aqueous cleavage of the Si-Si bond of Si(OH)-Si at a corner of a ten-atom cage cut from silicon and capped with H, as on a (111) face (a cluster model of silicon) by F⁻ with NH4⁺, 3 additional explicit water molecules, 1 M preassociated etchant, associative pathway by r²SCAN-D4/SMD//B3LYP-D4 (remark: this method missed its lab check) => G(reactant complex) − G(separated reactants) at 25 °C 12.6 kJ/mol, G(TS1) − G(separated reactants) for Si–F formation at 25 °C 50.3 kJ/mol, relative free energy ΔG of the adduct IM1 at 25 °C (separated reactants taken as zero) 36.7 kJ/mol, free energy of intermediate 2, with the bond cleaved and a new group on the centre, relative to the isolated reactants at 25 °C 51.3 kJ/mol, G(TS3, H transfer) − G(isolated reactants) at 25 °C 60.5 kJ/mol, Gibbs energy ΔG of the post-reactive complex relative to the reactants at infinite separation (25 °C) -41.3 kJ/mol
aqueous cleavage of the Si-C bond of Si(OH)2-CH2 in the ring Si(OH)2CH2(SiH2CH2)2 (a cluster model of SiC or SiCO) by HF, associative pathway, 3 additional explicit waters, etchant concentration 1 mol/L by ωB97M-V/SMD//B3LYP-D4 (remark: this method missed its lab check) => G(reactant complex) − G(separated reactants) at 25 °C 23.4 kJ/mol, Gibbs energy change at 25 °C on going from the separated reactants to transition state 1 (Si-F formation accompanied by 2 H transfers) 89.2 kJ/mol, Gibbs free energy of the intermediate (adduct) relative to the separated reactants at 25 °C 77.1 kJ/mol, relative Gibbs energy of TS2 at 25 °C (Si-C cleavage and 2 H transfers, separated reactants = 0) 169.9 kJ/mol, Gibbs energy ΔG of the post-reactive complex relative to the reactants at infinite separation (25 °C) -82.8 kJ/mol
the aqueous oxidation of the Si-C bond of Si(OH)F2-CH3 (a cluster model of a low-k organosilicate) by H2SO5, 3 further explicit waters, etchant at 1 mol/L, its parts already together, multistep oxidation by LC-ωPBE-D3(BJ)/SMD//B3LYP-D4 (remark: this method missed its lab check) => G(reactant complex) − G(separated reactants) at 25 °C 19.7 kJ/mol, Gibbs energy change at 25 °C on going from the separated reactants to transition state 1 (Si-O formation accompanied by 2 H transfers) 59.8 kJ/mol, Gibbs free energy of the intermediate (adduct) relative to the separated reactants at 25 °C 59.2 kJ/mol, Gibbs energy of the second transition state relative to the separated reactants (C-O forms, Si-C breaks, O-O breaks and 2 H transfers, 25 °C) 171.2 kJ/mol, Gibbs energy ΔG of the post-reactive complex relative to the reactants at infinite separation (25 °C) -316.4 kJ/mol
aqueous cleavage of the Si-O bond in SiH3-OH by H2O with help from H3PO4, associative pathway, 3 additional explicit waters, etchant concentration 1 mol/L by PBE0-D3(BJ)/SMD//B3LYP-D4 (remark: this method missed its lab check) => G(reactant complex) − G(separated reactants) at 25 °C 10.7 kJ/mol, Gibbs free energy of the intermediate (adduct) relative to the separated reactants at 25 °C 53.5 kJ/mol, Gibbs energy ΔG of the post-reactive complex relative to the reactants at infinite separation (25 °C) 13.7 kJ/mol